DFT results

Calculations on tetragonal (P42/nmc) Hf0.5Zr0.5O2 with La on 6.25% of the cation sites and W on 3.12% of the cation sites (stress-free, one quasi-random Zr15Hf14La2WO64 cell) with r²SCAN+rVV10 (remark: not checked against measurements) yield a Hill-averaged bulk modulus of 195 GPa and a shear modulus (Voigt–Reuss–Hill average) of 53 GPa.